crystal, symmetry, system, functional, remark, result
tantalum disilicide, "P6222, no. 180", "K diffusion by exchange with a vacancy, on Si's site, paired with a vacancy of Si, rich limits set by the pure elements or spontaneous vacancies, ignoring other compounds", PBEsol on r2SCAN geometries, the same calculation in r2SCAN missed its lab check; diffusion in real samples may be far faster, activation energy of diffusion with equilibrium vacancies (Ta-rich) 2.04 eV; activation energy of diffusion with equilibrium vacancies (Si-rich) 2.91 eV
WC, P-6m2, "Zn migration by the vacancy mechanism, on C's site, paired with a vacancy of C, rich limits set by the pure elements or spontaneous vacancies, ignoring other compounds", RPBE on r2SCAN geometries, the same calculation in r2SCAN missed its lab check; diffusion in real samples may be far faster, activation energy of diffusion with equilibrium vacancies (W-rich) 4.35 eV; activation energy of diffusion with equilibrium vacancies (C-rich) 4.75 eV
iridium dioxide, "P42/mnm, no. 136", "Mg diffusion by exchange with a vacancy, on Ir's site, paired with a vacancy of Ir, rich limits set by the pure elements or spontaneous vacancies, ignoring other compounds", r2SCAN, this method missed its lab check; a structure wasn't relaxed in its final electronic state; diffusion in real samples may be far faster, activation energy of diffusion with equilibrium vacancies (Ir-rich) 8.92 eV; activation energy of diffusion with equilibrium vacancies (O-rich) 6.07 eV
Mo3Si, Pm-3n, "Hf migration by the vacancy mechanism, on Mo's site, paired with a vacancy of Mo, rich limits set by the pure elements or spontaneous vacancies, ignoring other compounds", RPBE on r2SCAN geometries, the same calculation in r2SCAN missed its lab check; diffusion in real samples may be far faster, activation energy of diffusion with equilibrium vacancies (Mo-rich) 4.89 eV; activation energy of diffusion with equilibrium vacancies (Si-rich) 4.48 eV
titanium monosilicide, "Pnma, no. 62", "Al diffusion by exchange with a vacancy, on Si's site, paired with a vacancy of Si, axes b < c < a, rich limits set by the pure elements or spontaneous vacancies, ignoring other compounds", r2SCAN, this method missed its lab check; diffusion in real samples may be far faster, activation energy of diffusion with equilibrium vacancies (Ti-rich) 4.30 eV; activation energy of diffusion with equilibrium vacancies (Si-rich) 5.91 eV
Ti2CN, "I41/amd, no. 141", "diffusion of Ti-site K via Ti vacancies, an ordered alloy", RPBE on r2SCAN geometries, the same calculation in r2SCAN missed its lab check; diffusion in real samples may be far faster, activation energy of diffusion with equilibrium vacancies (against bulk Ti) 8.94 eV
platinum dialuminide, "Fm-3m, no. 225", "Mg diffusion by exchange with a vacancy, on Al's site, paired with a vacancy of Al, rich limits set by the pure elements or spontaneous vacancies, ignoring other compounds", RPBE on r2SCAN geometries, the same calculation in r2SCAN missed its lab check; diffusion in real samples may be far faster, activation energy of diffusion with equilibrium vacancies (Pt-rich) 1.59 eV; activation energy of diffusion with equilibrium vacancies (Al-rich) 2.91 eV
titanium diboride, "P6/mmm, no. 191", "K diffusion by exchange with a vacancy, on Ti's site, paired with a vacancy of Ti, rich limits set by the pure elements or spontaneous vacancies, ignoring other compounds", r2SCAN, this method missed its lab check; may not be converged with the cell's size; diffusion in real samples may be far faster, activation energy of diffusion with equilibrium vacancies (Ti-rich) 10.56 eV; activation energy of diffusion with equilibrium vacancies (B-rich) 7.19 eV
niobium disilicide, "P6222, no. 180", "Ni diffusion by exchange with a vacancy, on Nb's site, paired with a vacancy of Nb, rich limits set by the pure elements or spontaneous vacancies, ignoring other compounds", optB86b-vdW on r2SCAN geometries, the same calculation in r2SCAN missed its lab check; an upper bound; diffusion in real samples may be far faster, activation energy of diffusion with equilibrium vacancies (Nb-rich) 7.88 eV; activation energy of diffusion with equilibrium vacancies (Si-rich) 6.29 eV
divanadium nitride, "P-31m, no. 162", "Li diffusion by exchange with a vacancy, on V's site, paired with a vacancy of V, rich limits set by the pure elements or spontaneous vacancies, ignoring other compounds", RPBE on r2SCAN geometries, the same calculation in r2SCAN missed its lab check; a structure wasn't relaxed in its final electronic state; diffusion in real samples may be far faster, activation energy of diffusion with equilibrium vacancies (V-rich) 4.89 eV; activation energy of diffusion with equilibrium vacancies (N-rich) 3.62 eV
nickel monoaluminide, "Pm-3m, no. 221", "Cr diffusion by exchange with a vacancy, on Al's site, paired with a vacancy of Al, rich limits set by the pure elements or spontaneous vacancies, ignoring other compounds", r2SCAN, this method missed its lab check; diffusion in real samples may be far faster, activation energy of diffusion with equilibrium vacancies (Ni-rich) 3.21 eV; activation energy of diffusion with equilibrium vacancies (Al-rich) 4.27 eV
AuAl2, Fm-3m, "W migration by the vacancy mechanism, on Al's site, paired with a vacancy of Al, rich limits set by the pure elements or spontaneous vacancies, ignoring other compounds", optB86b-vdW on r2SCAN geometries, the same calculation in r2SCAN missed its lab check; diffusion in real samples may be far faster, activation energy of diffusion with equilibrium vacancies (Au-rich) 2.32 eV; activation energy of diffusion with equilibrium vacancies (Al-rich) 2.98 eV
ScAl, "Pm-3m, no. 221", "Ru diffusion by exchange with a vacancy, starting from Ru on Sc's site and a vacancy of Sc, whose lowest pair has Ru moved to Al's site, rich limits set by the pure elements or spontaneous vacancies, ignoring other compounds", r2SCAN, "this method missed its lab check; the whole cell distorts, so it may depend on the cell's size; may not be converged with the cell's size; an upper bound; diffusion in real samples may be far faster", activation energy of diffusion with equilibrium vacancies (Sc-rich) 2.58 eV; activation energy of diffusion with equilibrium vacancies (Al-rich) 1.59 eV
dititanium nitride, "P42/mnm, no. 136", "Fe diffusion by exchange with a vacancy, on Ti's site, paired with a vacancy of Ti, rich limits set by the pure elements or spontaneous vacancies, ignoring other compounds", PBEsol on r2SCAN geometries, the same calculation in r2SCAN missed its lab check; diffusion in real samples may be far faster, activation energy of diffusion with equilibrium vacancies (Ti-rich) 5.96 eV; activation energy of diffusion with equilibrium vacancies (N-rich) 3.75 eV
ZrN, Fm-3m, "Sb migration by the vacancy mechanism, on Zr's site, paired with a vacancy of Zr, rich limits set by the pure elements or spontaneous vacancies, ignoring other compounds", r2SCAN, this method missed its lab check; diffusion in real samples may be far faster, activation energy of diffusion with equilibrium vacancies (Zr-rich) 5.65 eV; activation energy of diffusion with equilibrium vacancies (N-rich) 3.43 eV
TiAl3, I4/mmm, "Os migration by the vacancy mechanism, starting from Os on Al's site and a vacancy of Al, whose lowest pair has Os moved to Ti's site, rich limits set by the pure elements or spontaneous vacancies, ignoring other compounds", r2SCAN, this method missed its lab check; diffusion in real samples may be far faster, activation energy of diffusion with equilibrium vacancies (Ti-rich) 3.04 eV; activation energy of diffusion with equilibrium vacancies (Al-rich) 3.62 eV